Zn18Te17Cl (No. 160) / PBEsol / lattice constant a: 12.87 Å / lattice constant c: 21.00 Å
ScHf4N5 (No. 87) / PBE / lattice constant a: 7.172 Å / lattice constant c: 4.526 Å / density: 11.83 g/cm³ / mean distance to the nearest neighbour: 2.261 Å / shortest distance between two atoms: 2.261 Å